Simulation summary

| compound | space group | case | functional | remark | result |
|---|---|---|---|---|---|
| monoclinic hafnium oxide | P2_1/c, #14 | lead replacing hafnium (PbHf), charge +1, spin 1/2, about C1 symmetry, nucleus: O with 3 Hf at 2.05 to 2.13 Å, 2.66 Å from the atom with the most spin | DD-PBE0 on HSE06 geometries | - | isotropic hyperfine interaction with the oxygen-17 nucleus -3.70 MHz; ¹⁷O anisotropic HFCC A_aniso (A∥ = A_iso + 2A_aniso) -6.96 MHz; site spin magnetisation (Voronoi-cell integration) 0.039 electrons |
| monoclinic ZrO2 | P21/c | Nb on Zr's site next to Sc on Zr's site, charge +1, spin 1/2, about C1 symmetry, nucleus: O with 2 Zr at 2.05 Å and 1 Sc at 2.14 Å, 2.7 Å from the atom with the most spin | DD-PBE0 on HSE06 geometries | a lower, rearranged state exists | isotropic hyperfine interaction with the oxygen-17 nucleus -6.92 MHz; ¹⁷O anisotropic HFCC A_aniso (A∥ = A_iso + 2A_aniso) -8.73 MHz; ¹⁷O nuclear quadrupole coupling e²Qq/h 0.95 MHz; site spin magnetisation (Voronoi-cell integration) 0.050 electrons |